Q: What does r²SCAN give for Cu₁₁O₃ [#67]?
A: The formation energy from the elements is -0.3 eV/atom.

Task: estimate the r²SCAN result for CRe₄Ta₄ [#123].
Answer: formation energy from the elements -0.4 eV/atom

Task: estimate the r²SCAN result for Bi₂NaTa₉ [#123].
Answer: formation energy from the elements 0.0 eV/atom

Q: What does HSE give for Sr5CaSi2O10 [P4/mcc]?
A: The formation energy from the elements is -3.0 eV/atom.

Task: estimate the r²SCAN result for magnesium sulfide [#8].
Answer: formation energy from the elements -1.6 eV/atom
Experiment gives MgS (Fm-3m) a formation enthalpy of -84.39 kcal/mol (298 K).

Q: What does r²SCAN give for AlCo₂Nb [#139]?
A: The formation energy from the elements is -0.4 eV/atom.

Task: estimate the r2SCAN+rVV10 result for ordered Sn₀.₅Si₀.₅F₃ [#166].
Answer: formation energy from the elements -3.1 eV/atom

Q: What does r2SCAN+rVV10 give for Nb₂Se₃ [#194]?
A: The formation energy from the elements is -1.0 eV/atom.

Q: What does HSE give for BaCl₂Ga₂Ge₂Mg₃O₁₀ [#2]?
A: The formation energy from the elements is -2.3 eV/atom.

Q: What does r²SCAN give for Ag4Ru4O13 [R-3m]?
A: The formation energy from the elements is -0.7 eV/atom.

Q: What does r²SCAN give for BaLi₄Zn [#51] (spin polarization neglected)?
A: The formation energy from the elements is 0.0 eV/atom.

Q: What does r2SCAN+rVV10 give for BiLiNaSbSe₄ [#10]?
A: The formation energy from the elements is -0.8 eV/atom.

Task: estimate the r²SCAN result for Al₃GeNi₄ [#229].
Answer: formation energy from the elements -0.5 eV/atom

Task: estimate the r²SCAN result for Cu₃O₈Ti₃ [#166].
Answer: formation energy from the elements -2.2 eV/atom

Q: What does r²SCAN give for rubidium orthoborate [#14]?
A: The formation energy from the elements is -2.0 eV/atom.

Q: What does r²SCAN give for Ni10Ir5OsTe32 [C2/m]?
A: The formation energy from the elements is -0.2 eV/atom.